First-principles data

r2SCAN predicts that neutral B_i in Cu8Sb in No. 139 (27-site supercell) has a maximum atomic displacement in the host lattice of 0.147 Å.